First-principles data

Formula, System, Functional, Remark, Nuclear quadrupole coupling constant C_Q of ²H [MHz], EFG asymmetry parameter η
a-InGaZnO4 (cooling rate 270 K/ps), "H atom (of a hydroxyl; nearest O at 0.992 and 1.73 Å; its O has In at 2.18 Å (which has 6 O), In at 2.23 Å (6 O)) at interstitial H (charge -1; as a hydroxyl; nearest metals Zn at 2.6 Å, In at 2.6 Å, In at 2.7 Å, Ga at 3.0 Å and In at 3.4 Å)", HSE06 on r²SCAN geometries, "such values missed their lab check, which had only other elements; a learned potential made the glass; metals trap two of the electrons, and in HSE06 such forms are almost never as stable as charge +1", 0.213, 0.12